We ran TASK on r2SCAN geometries on F-43m AlSb with [Ge_Al] = 1.1×10²¹ cm⁻³ (6.25% of Al sites) (ordered doping with neutral centers, lattice parameters constrained to undoped r2SCAN+rVV10 values, excluding spin-orbit coupling) (remark: not checked against measurements) and found that its share of the conduction band edge on Ge is 6.9 % and its spin splitting of the conduction band edge (minority minus majority) is 0.060 eV.